{"formula": "Hf2NbTe6", "case": "neutral V_Te (next to 3 Hf) in a sheet, supercell size: 27 atoms", "xc": "LDA", "remark": "doubtful", "vacuum work function [eV]": 5.0}
{"formula": "Ir2CoGe4 (001) surface", "sg": "C2/m", "case": "11.1 Å slab", "xc": "GGA-PBEsol", "vacuum work function [eV]": 4.8}
{"formula": "TiRhCoZn (110) surface", "sg": "F-43m", "case": "10.4 Å slab", "xc": "HSE", "vacuum work function [eV]": 4.3}
{"formula": "IrNi5Zn4 (101) surface", "sg": "P4/mmm", "case": "5.2 Å slab", "xc": "r²SCAN", "remark": "doubtful: the cells may differ in a second way, such as a distortion that only some of them made, so their differences needn't come from the stated change", "vacuum work function [eV]": 4.5}
{"formula": "MoRu6 (001) surface", "sg": "C2/m", "case": "11.9 Å slab", "xc": "MS1", "vacuum work function [eV]": 4.2}
{"formula": "TiMo4S8Se2", "case": "Re_Mo (site 2 of 4) in a sheet, 1 out of 8", "xc": "r²SCAN", "remark": "doubtful", "vacuum work function [eV]": 5.5}
{"formula": "Mo2VS3Se3", "sg": "Cm", "case": "sheet, 1 layer", "xc": "SCAN+rVV10", "remark": "doubtful", "vacuum work function [eV]": 5.6}
{"formula": "Ag2TcI6", "sg": "R-3", "case": "sheet, 1 layer", "xc": "r2SCAN+rVV10", "vacuum work function [eV]": 5.6}
{"formula": "Y3Sn7 (100) surface", "sg": "Cmmm", "case": "8.7 Å slab", "xc": "GGA-PBEsol", "vacuum work function [eV]": 3.9}
{"formula": "ScZr2Co (100) surface", "sg": "Pnma", "case": "12.3 Å slab", "xc": "GGA-PBEsol", "vacuum work function [eV]": 3.6}
{"formula": "MnFe2Ni3 (100) surface", "sg": "C2/m", "case": "3.7 Å slab", "xc": "r²SCAN", "vacuum work function [eV]": 4.0}
{"formula": "W3Si4 (100) surface", "sg": "I4/mmm", "case": "4.8 Å slab", "xc": "BLYP", "vacuum work function [eV]": 4.0}
{"formula": "FePdP (100) surface", "sg": "P4/nmm", "case": "9.0 Å slab", "xc": "GGA-PBEsol", "vacuum work function [eV]": 4.8}
{"formula": "CsCl-type USb (110) surface", "case": "7.8 Å slab", "xc": "MGGAC", "vacuum work function [eV]": 3.9}
{"formula": "Ta2Ni3 (110) surface", "sg": "P4/nmm", "case": "4.4 Å slab", "xc": "GGA-PBEsol", "vacuum work function [eV]": 4.6}
{"formula": "Sc4PtCu2Al (11-20) surface", "sg": "R-3m", "case": "11.5 Å slab", "xc": "r²SCAN", "vacuum work function [eV]": 3.7}